DFT results

We ran DFT-LDA on SrPdCuGe₂ (I4̄m2) and found that its atomic volume is 18.2 Å³ per atom.
We ran MACE-MPA-0 (machine-learned potential) on LiMg₃Ge₈ (R3̄m) and found that its atomic volume is 20.9 Å³ per atom.